DFT results

tetragonal SrTiO3 in I4/mcm, Ir on Ti's site, net spin 3 μB at charge +2 and 2 μB at charge +1 by HSE (remark: depends on the cell's size; may include a distortion of the host itself; such values missed their lab check) → E_rel (q = +2, from the q = +1 geometry) 0.86 eV, Huang-Rhys parameter for charge state +2, from the relaxed geometry of charge state +1 17, ħΩ (charge +2, +2/+1 configuration coordinate) 41 meV, E_rel (q = +1, from the q = +2 geometry) 0.89 eV, Huang-Rhys parameter for charge state +1, from the relaxed geometry of charge state +2 17, ħΩ (charge +1, +2/+1 configuration coordinate) 44 meV
wurtzite AlN in P63mc, Os on Al's site, net spin 2 μB at charge +3 and 1 μB at charge +2 by DD-r²SCAN (remark: such values missed their lab check) → E_rel (q = +3, from the q = +2 geometry) 0.73 eV, Huang-Rhys parameter for charge state +3, from the relaxed geometry of charge state +2 16, ħΩ (charge +3, +3/+2 configuration coordinate) 36 meV, E_rel (q = +2, from the q = +3 geometry) 0.73 eV, Huang-Rhys parameter for charge state +2, from the relaxed geometry of charge state +3 16, ħΩ (charge +2, +3/+2 configuration coordinate) 37 meV
diamond cubic silicon in Fd-3m, substitutional B paired with interstitial Cr, total magnetic moment 4 μB for q = +1 and 5 μB for q = 0 by HSE (remark: such values missed their lab check) → E_rel (q = +1, from the q = 0 geometry) 0.03 eV, Huang-Rhys parameter for charge state +1, from the relaxed geometry of charge state 0 1.3, ħΩ (charge +1, +1/0 configuration coordinate) 24 meV, E_rel (q = 0, from the q = +1 geometry) 0.03 eV, Huang-Rhys parameter for charge state 0, from the relaxed geometry of charge state +1 1.3, ħΩ (charge 0, +1/0 configuration coordinate) 24 meV
monoclinic hafnia, Ba at the Hf position paired with Ta at the Hf position, total magnetic moment 0 μB for q = -1 and 1 μB for q = -2 by HSE (remark: such values missed their lab check) → E_rel (q = -1, from the q = -2 geometry) 0.95 eV, Huang-Rhys parameter for charge state -1, from the relaxed geometry of charge state -2 24, ħΩ (charge -1, -1/-2 configuration coordinate) 32 meV, E_rel (q = -2, from the q = -1 geometry) 0.89 eV, Huang-Rhys parameter for charge state -2, from the relaxed geometry of charge state -1 23, ħΩ (charge -2, -1/-2 configuration coordinate) 31 meV